Calculations on LaSc2Ga4 [Immm] with PBEsol yield a computed band gap Eg of 0.00 eV.
Calculations on NbZnGa [P4/nmm] with optB86b-vdW yield a computed band gap Eg of 0.00 eV.
With HISS+SOC, we obtain for Pb4Se3Te [Imm2] (remark: doubtful: the gap is so narrow that the bands may be crossed or inverted) a computed band gap Eg of 0.14 eV.
Calculations on a slab cut parallel to the (100) plane of YZnGa3 (thickness ≈ 8 Å, In substituted for the outermost Ga) with HSE06 yield a computed band gap Eg of 0.00 eV.